Computed values

- polar o-HfO₂ co-doped on the cation sublattice with La (6.25%) and Nb (6.25%), film constrained in plane to the (001) net of the polar phase, biaxially strained by -2%, own lowest-energy orientation, alloy modeled by one Hf₂₈La₂Nb₂O₆₄ SQS: r²SCAN+rVV10 effective coordination number of O 3.3, mean bond length of O 2.128 Å
- Hf₀.₇₅Zr₀.₂₅O₂, tetragonal, S.G. P42/nmc, 3.12% of cation sites occupied by Ge, fully relaxed, single Hf₂₃Zr₈GeO₆₄ SQS: r²SCAN+rVV10 effective coordination number of O 3.2, mean bond length of O 2.118 Å
- rock salt ZnO with Na on 4.17% of the cation sites and Ga on 4.17% of the cation sites, stress-free, one quasi-random Zn44Na2Ga2O48 cell: r²SCAN+rVV10 effective coordination number of O 5.9, mean bond length of O 2.123 Å
- Mg:Hf₀.₂₅Zr₀.₇₅O₂ in the antipolar Pbca phase, 6.25 cation% Mg, with compensating V_O on 3.12% of O sites, fully relaxed, single Zr₂₃Hf₇Mg₂O₆₂ SQS: r²SCAN+rVV10 effective coordination number of O 3.4, mean bond length of O 2.137 Å
- held-flat layered hexagonal Al₀.₇₅Sc₀.₂₅N with 6.25% O substituting on the anion sublattice and 2.08% charge-compensating vacancies on the cation sublattice, wz (0001) in-plane lattice, ε_∥ = +1%, 1 SQS, Al₃₅Sc₁₂N₄₅O₃: r²SCAN+rVV10 effective coordination number of O 2.6, mean bond length of O 1.870 Å
- Zn₀.₆₇Mg₀.₃₃O (wurtzite), Ga content 8.33% of cation sites, compensating cation vacancies 4.17% of cation sites, fully relaxed, single Zn₂₆Mg₁₆Ga₄O₄₈ SQS: r²SCAN+rVV10 effective coordination number of O 3.8, mean bond length of O 1.953 Å
- monoclinic (P21/c) HfO2 with Y on 3.12% of the cation sites and V on 3.12% of the cation sites, stress-free, one quasi-random Hf30YVO64 cell: r²SCAN+rVV10 effective coordination number of O 3.4, mean bond length of O 2.116 Å
- antipolar Pbca-Hf₀.₅Zr₀.₅O₂ with 12.5% of the host cations replaced by cerium, film constrained in plane to the (111) net of the polar phase, biaxially strained by +2%, own lowest-energy orientation, alloy modeled by one Hf₁₄Zr₁₄Ce₄O₆₄ SQS: r²SCAN+rVV10 effective coordination number of O 3.4, mean bond length of O 2.171 Å
- monoclinic (P21/c) Hf₀.₅Zr₀.₅O₂ with Sc on 3.12% of cation sites and F on 1.56% of anion sites, fully relaxed, single Zr₁₆Hf₁₅ScO₆₃F SQS: r²SCAN+rVV10 effective coordination number of O 3.5, mean bond length of O 2.134 Å, effective coordination number of F 2.9, mean bond length of F 2.188 Å
- polar o-HfO₂ co-doped on the cation sublattice with Si (6.25%) and Sn (6.25%), fully relaxed, single Hf₂₈Si₂Sn₂O₆₄ SQS: r²SCAN+rVV10 (remark: the polar phase is strongly distorted) effective coordination number of O 3.0, mean bond length of O 2.066 Å
- antipolar Pbca-Hf₀.₇₅Zr₀.₂₅O₂ with 6.25% of the host cations replaced by germanium, fully relaxed, single Hf₂₃Zr₇Ge₂O₆₄ SQS: r²SCAN+rVV10 effective coordination number of O 3.4, mean bond length of O 2.117 Å